{"compound": "FeCuMn4O8", "space_group": "F-43m", "method": "MS2", "remark": "not the ground state", "net spin moment [μB per atom]": 0.93}
{"compound": "Co3CuTe4", "space_group": "P2/m", "method": "DFT (PBE)", "net spin moment [μB per atom]": 0.16}
{"compound": "Co6OF11", "space_group": "Amm2", "method": "DFT (r2SCAN)", "net spin moment [μB per atom]": 0.06}
{"compound": "V3Ni2Si", "space_group": "Fd-3m", "method": "DFT (PBE)", "net spin moment [μB per atom]": 0.00}